We ran PET-MAD-S 1.6 (machine-learned potential) on a free-standing 2D crystal of molybdenum diselenide (isotropic in-plane strain of -1.5%) and found that its energy relative to the unstrained cell is 5.457 meV/atom and its mean in-plane stress, positive in tension is -1.796 N/m.
When Al$_2$YLaO$_6$ (R32) (-1.6% (0001) biaxial strain) is calculated with MACE-MPA-0 (machine-learned potential), the energy relative to the unstrained cell is 7.914 meV/atom and the mean in-plane stress, positive in tension is -7.457 GPa.
We ran PET-OMat-S (machine-learned potential) on V$_4$CN$_3$ (Pm-3m) ([001] axis strained uniaxially by -3.6%) and found that its energy relative to the unstrained cell is 21.71 meV/atom and its uniaxial stress, positive in tension is -23.02 GPa.
When cubic BTO (Pm-3m) (+1.5% (001) biaxial strain) is calculated with PET-MAD-S 1.6 (machine-learned potential), the energy relative to the unstrained cell is 5.663 meV/atom and the mean in-plane stress, positive in tension is 4.620 GPa.
When Ti$_5$Ge$_3$ (P6$_3$/mcm) (ε$_{biax}$ = +2% in the (0001) plane, all other strains zero) is calculated with MACE-MPA-0 (machine-learned potential), the energy relative to the unstrained cell is 13.43 meV/atom and the mean in-plane stress, positive in tension is 6.398 GPa.
When Ta3Nb2VN6 (P3) (-1.2% biaxial strain in the (0001) plane) is calculated with MACE-MPA-0 (machine-learned potential), the energy relative to the unstrained cell is 4.789 meV/atom and the mean in-plane stress, positive in tension is -5.972 GPa.
When NiCo$_2$Si$_6$ (I4/mmm) (+2% (001) biaxial strain) is calculated with PET-OMat-S (machine-learned potential), the energy relative to the unstrained cell is 5.535 meV/atom and the mean in-plane stress, positive in tension is 3.448 GPa.
When Mo2Se3Te (P3m1) (+0.75% uniaxial strain along [0001]) is calculated with LDA, the energy relative to the unstrained cell is 0.223 meV/atom and the uniaxial stress, positive in tension is 0.451 GPa.